Simulation summary

Q: What does LAK on r²SCAN geometries give for a Ga atom (bonded to 4 O at 1.82 to 1.97 Å) in low-density amorphous structure of InGaZnO4 at 4.75 grams per cubic centimetre (quenched structure 1, no defects) (remark: such values missed their lab check; a learned potential made the glass)?
A: The C_Q (e²qQ/h) of ⁷¹Ga is 19.2 MHz.

Task: estimate the transition-state theory on rev-vdW-DF2//r²SCAN+rVV10 result for the ligand transfer F* + AlCl2(CH3) → Cl* + AlFCl(CH3), which hands Cl to a top Si atom (originally bonded to 3 O and 1 F) on α-cristobalite SiO2(101) with 4.9 F per nm² (1.63 nm² cell) (remark: r2SCAN+rVV10 missed its lab check on barriers; a higher saddle may lie on the way; the products lie above the transition state).
Answer: log10 of the rate per empty site in s⁻¹ for gas-phase reactant at 1 Torr crossing the barrier at 150 °C -4.5, log10 of the rate per empty site in s⁻¹ for gas-phase reactant at 1 Torr crossing the barrier at 250 °C -3.7, log10 of the rate per empty site in s⁻¹ for gas-phase reactant at 1 Torr crossing the barrier at 350 °C -3.0, common logarithm of the elementary-step rate constant in s⁻¹ at 150 °C, referenced to the adsorbed state 2.2, common logarithm of the elementary-step rate constant in s⁻¹ at 250 °C, referenced to the adsorbed state 4.0 and common logarithm of the elementary-step rate constant in s⁻¹ at 350 °C, referenced to the adsorbed state 5.3